Calculations on the etch step (*Ge)2(*GeH)GeH + HF(g) → (*Ge)2GeHF + *GeH2 (HF breaking the Ge-Ge dimer bond) on Ge(100)-2×1 with the dangling bond of every dimer atom saturated by one H (1.28 nm² supercell) with HSE06-D3(BJ)//r2SCAN+rVV10 with a ωB97M-V cluster correction (remark: r2SCAN+rVV10 missed its lab check on barriers) yield an E(TS) − E(adsorbed reactants) of 1.52 eV, an energy of the transition state with respect to the infinitely separated reactants of 1.38 eV and a reverse barrier height of 1.74 eV.
Calculations on the reaction O-H* + Hf(MeCp)2Me2 → O-Hf(MeCp)Me2* + MeCpH (Hf(MeCp)2Me2 = dimethylbis(methylcyclopentadienyl)hafnium) on OH-terminated amorphous SiO2 (4.1 OH nm⁻²) (1.45 nm² surface unit cell) with optB88-vdW//r2SCAN+rVV10 (remark: r2SCAN+rVV10 missed its lab check on barriers; one patch of a glass that a learned potential made; the saddle may be that of another motion; the slab has a lower form) yield an E_TS − E_IS, with the adsorbed state as initial state (IS) of 1.22 eV and an energy of the transition state with respect to the separated reactants of -0.08 eV.
With ωB97M-V//r2SCAN+rVV10 with a CCSD(T) cluster correction, we obtain for the etch step (*N)SiF3 + NH3(g) → *NH + SiF3(NH2)(g) (NH3 breaking the last Si-N back bond; once the site has reacted with 2 HF) on β-Si3N4(0001) passivated by 6.0 NH2 and 6.0 NH per nm² (surface unit cell of 1.50 nm²) (remark: r2SCAN+rVV10 missed its lab check on barriers; a higher saddle may lie on the way; the saddle covers only a later part of the step) a forward activation barrier starting from the adsorbed reactant of 1.10 eV and an E_TS − E_separated reactants of 0.58 eV.
Calculations on the reaction HexSH → C6H13S* + H* (by S-H scission, on the surface's metal atoms; HexSH = hexanethiol) on pristine (100) surface of TiN (1.16 nm² surface unit cell) with rev-vdW-DF2//r2SCAN+rVV10 (remark: r2SCAN+rVV10 missed its lab check on barriers; a structure isn't fully relaxed; crowded by its periodic images) yield an E_TS − E_IS, with the adsorbed state as initial state (IS) of 0.62 eV and an energy of the transition state with respect to the separated reactants of -0.50 eV.
With rev-vdW-DF2//r2SCAN+rVV10, we obtain for the reaction O-H* + SiMe3(NMe2) → O-SiMe3* + HNMe2 (SiMe3(NMe2) = (dimethylamino)trimethylsilane) on Si0.5Ge0.5(100), with OH on each dimer's Si and H on its Ge, on alternate sides of the row (1.22 nm² surface unit cell) (remark: r2SCAN+rVV10 missed its lab check on barriers; one random arrangement of the alloy) an E_TS − E_IS, with the adsorbed state as initial state (IS) of 0.48 eV and an energy of the transition state with respect to the separated reactants of -0.35 eV.
With HSE06-D3(BJ)//r2SCAN+rVV10 with a CCSD(T) cluster correction, we obtain for the etch step (*O)(*Si)(*SiF)SiF + HF(g) → (*O)(*Si)SiF2 + *SiHF (HF breaking the Si-Si dimer bond; O inserted in one of its back bonds) on Si(100)-2×1 with the dangling bond of every dimer atom saturated by one F (1.18 nm² supercell) (remark: r2SCAN+rVV10 missed its lab check on barriers) an E(TS) − E(adsorbed reactants) of 1.80 eV, an energy of the transition state with respect to the infinitely separated reactants of 1.52 eV and a reverse barrier height of 3.51 eV.
Calculations on the reaction SiCl4(g) → SiCl3* + Cl* (dissociative adsorption) at two neighbouring top atoms (bare C and bare C) on otherwise H-passivated 4H-SiC(000-1) (surface cell area 0.98 nm²) with rev-vdW-DF2//r2SCAN+rVV10 (remark: r2SCAN+rVV10 missed its lab check on barriers; a spin crossing wasn't calculated) yield a surface reaction barrier from the adsorbed reactant, E_act of 0.73 eV, an E_TS − E(separated reactants) of 0.35 eV, an activation energy of the reverse reaction of 3.08 eV and a maximum uphill energy along the reaction pathway, from any state to any later one of 0.73 eV.
With r2SCAN+rVV10, we obtain for the reaction ZnEt2 → ZnEt* + Et* (ZnEt2 = diethylzinc) on bare Mo(110) surface (1.12 nm² surface unit cell) (remark: this method missed its lab check on barriers; the saddle may be that of another motion) an E_TS − E_IS, with the adsorbed state as initial state (IS) of 0.03 eV and an energy of the transition state with respect to the separated reactants of -2.01 eV.